Simulation summary

HSE06 gives Cs5CuSb2 [R-3m] a calculated lowest direct band-gap energy E_dir of 1.874 eV. LDA gives α-strontium metasilicate [C2/c, No. 15] ((100) plane strained biaxially by +1.6%, remaining dimensions unchanged) a calculated lowest direct band-gap energy E_dir of 4.460 eV. DD-RSH-CAM gives tetragonal lanthanum orthotantalate [I41/amd, No. 141] (constrained to the LaVO4 lattice) a calculated lowest direct band-gap energy E_dir of 8.149 eV. r2SCAN gives Cu2HgSiS4 [Pc] (+3% shear strain between [001] and [010]) a calculated lowest direct band-gap energy E_dir of 0.984 eV.